compound, symmetry, case, functional, result
Al2 As1 Ga2 P3, #6, "+3.6% biaxial strain in the (100) plane, other dimensions held", LDA, hole mass (harmonic mean over directions) 0.198 m_e
MgSi2 (magnesium silicide), #164, -, GGA-PBEsol, volume 19.0 Å³ per atom
Li2HgPb intermetallic, #194, -, GGA-PBE, volume 24.2 Å³ per atom
Ge1 N2 O1 Si1, #4, -1% biaxial strain in the (100) plane, PBE0@PBE, calculated smallest direct gap 6.062 eV
Ge1 Pb9 Sn6, #160, -, GGA-PBE, volume 40.0 Å³ per atom
Al2 Cd2 In1 O8 Sc1, #6, at 3 GPa, optB88-vdW, calculated band gap 1.63 eV
As2 Ga4 In1 P3, #160, -, GGA-PBEsol, volume 22.1 Å³ per atom
Mo2 S1 Se2 Te1, #6, -3% uniaxial strain along [010], r²SCAN+D3(BJ), lattice constant a 5.784 Å; lattice constant b 3.224 Å; lattice constant c 13.26 Å; density 6.844 g/cm³; mean distance to the nearest neighbour 2.506 Å; shortest distance from S to its first shell of neighbours 2.403 Å
RhCoCuAl intermetallic, #216, -, MACE-MPA-0 (machine-learned potential), longitudinal speed of sound in a polycrystal 5.655 km/s; transverse speed of sound in a polycrystal 2.841 km/s; elastic Debye temperature 407.2 K
YGaInN3 (yttrium gallium indium nitride), #156, -, GW (G0W0 from PBE), calculated smallest direct gap 1.970 eV
Ge1 Si1, #156, "-1.5% uniaxial strain along [1-100], other dimensions held", PET-OMAD-S (machine-learned potential), "energy relative to the unstrained cell 2.069 meV/atom; uniaxial stress, positive in tension -2.137 GPa"
TaMo3Se8 (tantalum molybdenum selenide), #44, -, PBE+D3(BJ), calculated band gap 0.00 eV